formula	symmetry	system	functional	remark	result
LiCuGa2Se4	I-42m	+1% uniaxial strain along [100]	BLYP	-	calculated VBM–CBM gap 0.5 eV
AuBrS$_{2}$	C222$_{1}$	-	rVV10	-	E$_{form}$ -0.2 eV atom⁻¹
CdSb2S4	C2/m	-	rVV10	-	volume per atom 25 Å^3/atom
AgGeLaMgSi	C222$_{1}$	-	HSE06 hybrid DFT	-	calculated VBM–CBM gap 0.0 eV
lutetium cobalt oxide Lu$_{6}$CoO$_{12}$	R-3	-	GGA-PBEsol	-	density of states N(E) averaged over approximately E$_{F}$ ± 0.4 eV 0.581 states/eV per atom; spin polarisation in the vicinity of the Fermi level -43.41 %; G$_{Hill}$ 65.68 GPa; VRH-averaged elastic modulus E 174.3 GPa; elastic modulus C$_{11}$ 260.5 GPa; elastic modulus C$_{12}$ 146.9 GPa
intermetallic Sc$_{2}$Ni$_{2}$Zn	Immm	-	HSE06 hybrid DFT	-	density of states N(E) averaged over approximately E$_{F}$ ± 0.2 eV 0.473 states/eV per atom
CGe$_{7}$	Pm	-	DFT-LDA	without LO-TO splitting	highest optical phonon frequency at Γ 614 cm⁻¹
sodium beryllium arsenide NaBeAs	P-6m2	-	PBEsol+D3(BJ)	-	E$_{form}$ -0.3 eV atom⁻¹
Al$_{3}$As$_{2}$B$_{2}$P$_{3}$	R3m	under biaxial strain of -0.75% in the (0001) plane	HSE06 hybrid DFT	without LO-TO splitting	highest optical phonon frequency at Γ 759 cm⁻¹
intermetallic CoGaAl$_{2}$	Cmcm	-	DFT-LDA	-	density of states N(E) averaged over approximately E$_{F}$ ± 0.2 eV 0.359 states/eV per atom
sodium tin bromide Na$_{2}$SnBr$_{4}$	Cmmm	-	DFT-LDA	-	E$_{form}$ -1.5 eV atom⁻¹
intermetallic SrLaAg$_{2}$Ga$_{2}$	P-3m1	under uniaxial strain of +2.4% in the [11-20] direction, other dimensions fixed	WC	-	density of states N(E) averaged over approximately E$_{F}$ ± 0.2 eV 0.925 states/eV per atom